DFT results

crystal; system; theory; greatest force pulling the departing fragment back [eV/Å]; rise of the departing fragment at the greatest force [Å]
S-substituted monoclinic HfO2(-111) (6.9 S/nm² on O sites, starting from the bare surface); recoil ejection of HfS from the surface, kick along the outward normal to the group HfS as a whole with ligands that it shared with its neighbours, which has 4 Hf-S and 1 S-Hf bonds to the surface and whose Hf lies 1.21 Å below the highest atom, 1.31 nm² cell at 0 K, one trajectory after a recoil of 16.34 eV, the departing fragment being the kicked atoms with any ligands that hung on them, less any that have broken away; r2SCAN molecular dynamics; 4.88; 3.25
initially bare MgO(100), with O replaced by 2 F at 8.5 per nm²; recoil ejection of MgF4 from the surface, kick along the outward normal to the group MgF4 as a whole with ligands that it shared with its neighbours, which has 1 Mg-O and 6 F-Mg bonds to the surface and whose Mg is outermost, 1.41 nm² cell at 0 K, one trajectory after a recoil of 11.25 eV, the departing fragment being the kicked atoms with any ligands that hung on them, less any that have broken away; r2SCAN molecular dynamics; 6.16; 0.57
(110) surface of aluminum, initially bare, with 8.9 bromine atoms added per square nanometer; recoil ejection of Br from the surface, kick along the outward normal to the Br atom, which has 1 Br-Al bond to the surface and is outermost, 0.90 nm² cell at 0 K, one trajectory after a recoil of 2.707 eV, the departing fragment being the kicked atoms with any ligands that hung on them, less any that have broken away; r2SCAN molecular dynamics; 1.94; 1.93